{"formula": "Cd(OH)F", "sg": "P63mc", "case": "(10-10) surface", "xc": "HSE06, as a correction to r2SCAN+rVV10", "remark": "a learned potential puts a cut that couldn't be used 0.06 J/m² lower; the crystal distorts in a learned potential", "ionisation energy by HSE06 [eV]": 7.66, "electron affinity by HSE06 at the most stable face [eV]": 3.76}
{"formula": "Cd4 Mn1 Se4 Te1 (210)", "sg": "I-4, no. 82", "xc": "HSE06, as a correction to r2SCAN+rVV10", "ionisation energy by HSE06 [eV]": 5.93, "electron affinity by HSE06 [eV]": 4.45}